Simulation summary

Crystal & Space group & System & Method & Remark & net spin moment [μB per atom] \\
\hline
Mn2SbPSe6 & R3 & +1.2% biaxial strain in the (0001) plane & rVV10 & - & 0.80 \\
FeNiHf$_2$O$_6$ & R3, rhombohedral & under biaxial strain of +1.5% in the (0001) plane & DFT-PBEsol & - & 0.60 \\
Li2Ag3MnF8 & P1 & - & DFT-r2SCAN & - & 0.29 \\
MoCrSi2S2 & P2/m & - & DFT-PBE & not the ground state & 0.18 \\